Simulation summary

Crystal  Space group  System  Functional  Remark  Result
PbTiO4  I41md  holes  r²SCAN+SOC  -  thermoelectric power (TEP) at 600 K with doping of 1e+18 per cubic centimetre 670 μV/K; thermoelectric power (TEP) at 600 K with doping of 1e+19 per cubic centimetre 472 μV/K; thermoelectric power (TEP) at 600 K with doping of 1e+20 per cubic centimetre 278 μV/K; thermoelectric power (TEP) at 600 K with doping of 1e+21 per cubic centimetre 115 μV/K
Rb₂PbO₃  Cmc2₁, No. 36  -  r2SCAN  signs depend on the cell's orientation  piezoelectric coefficient e15 0.17 C/m2; piezoelectric coefficient e24 -0.13 C/m2; piezoelectric coefficient e31 0.46 C/m2; piezoelectric coefficient e32 -0.49 C/m2; piezoelectric coefficient e33 0.32 C/m2
MgSb₂F₁₂  P-1, No. 2  -  r²SCAN+rVV10  -  lattice vibrational free energy at 50 K 59 meV atom⁻¹; lattice vibrational free energy at 100 K 57 meV atom⁻¹; lattice vibrational free energy at 200 K 45 meV atom⁻¹; lattice vibrational free energy at 298 K 25 meV atom⁻¹; lattice vibrational free energy at 600 K -73 meV atom⁻¹; lattice vibrational free energy at 1000 K -259 meV atom⁻¹
Ag4Hg3Sn2Se9  P1  -  r²SCAN+SOC  The undoped crystal's own electrons and holes change the coefficient by 10 μV/K or more up to 10¹⁸ per cm³ at 600 K and up to 10¹⁹ at 900 K, and the second set's often at heavier doping and lower temperature too. Those values, of which some even have their sign reversed, hang on the gap, and on giving electrons and holes the same relaxation time. r2SCAN usually makes a gap too narrow. HSE06 gives these bands a gap of 0.95 eV  thermopower S (undoped, T = 300 K) -622 μV/K; thermopower S (undoped, T = 600 K) -362 μV/K; thermopower S (undoped, T = 900 K) -260 μV/K
Li₂AuTl  F-43m, No. 216  free carriers (electrons)  r²SCAN+SOC  The undoped crystal's own electrons and holes change the coefficient by 10 μV/K or more up to 10²¹ per cm³ at 300 K, up to 10²¹ at 600 K and up to 10²¹ at 900 K, and the second set's often at heavier doping and lower temperature too. Those values hang on the overlap, and on giving electrons and holes the same relaxation time. r2SCAN can close a real gap. HSE06 gives these bands no gap  peak relaxation-time-normalized power factor at room temperature 0.016 ×10¹⁰ W/(m K² s); peak relaxation-time-normalized power factor at 600 K 0.067 ×10¹⁰ W/(m K² s); peak relaxation-time-normalized power factor at 900 K 0.16 ×10¹⁰ W/(m K² s)
SrCuBi  P6₃/mmc, No. 194  -  r²SCAN+rVV10  without LO-TO splitting  highest optical phonon frequency at Γ 165 cm^-1
TlScTe₂  R-3m, No. 166  -  r²SCAN and r²SCAN+rVV10  -  optical dielectric constant 11.0; ε_0 − ε_∞ 13.7; RI 3.32; refractive index anisotropy (Δn) 0.113; below-bandgap Fresnel reflectance 0.289; optical polarizability 22.9 Å³ per formula unit
Zr₂Ni₂AlSb  I-42d, No. 122  -  r2SCAN  -  root-mean-square displacement of zirconium along the c axis at 298 K 0.063 angstrom; u_rms of Zr perpendicular to c at 298 K 0.064 angstrom; root-mean-square displacement of nickel along the c axis at 298 K 0.068 angstrom; u_rms of Ni perpendicular to c at 298 K 0.067 angstrom; root-mean-square displacement of aluminum along the c axis at 298 K 0.071 angstrom; u_rms of Al perpendicular to c at 298 K 0.074 angstrom